{"compound": "Ba2Nb2O7", "space_group": "P-1", "system": "gap: G0W0, wavelength: 800, thickness: 500", "method": "r2SCAN with independent particles and G0W0's gap", "spread of the onset of absorption between polarisations [eV]": 0.07, "absorption coefficient at 800 nm [per μm]": 0.00, "limiting solar efficiency of a film 500 nm thick [%]": 0.0, "electronic permittivity by independent particles": 3.31, "Abbe number": 49.9}